InSeO3F (P-1), (001) surface, 19.6 Å film by WC => valence band maximum below the vacuum level 6.8 eV
cubic ZrSc6S8 (Fm-3m), neutral zirconium-on-sulfur antisite (5-fold site), simulation box of 30 atoms by DFT-HSE06 => N(E) within ~0.4 eV of E_F 0.408 states/eV per atom
Sr2CuCrO3S (P4/nmm), (100) surface, 7.7 Å film by DFT-PBEsol => valence band maximum below the vacuum level 2.7 eV
hexagonal Pt3SrSi2 (P6_3/mmc) by SevenNet-0 (machine-learned potential) (remark: without LO-TO splitting) => highest phonon wavenumber at q = 0 (without LO–TO splitting) 290 cm-1